Calculated properties

[r2SCAN meta-GGA] hafnium tantalum silicide (Hf₂Ta₃Si₄) in P2₁/c, monoclinic: E_form = -0.80 eV atom⁻¹
[r2SCAN meta-GGA] U2V2O11 in P21/c, (110) surface (remark: may be polar): surface formation energy = 0.44 J/m²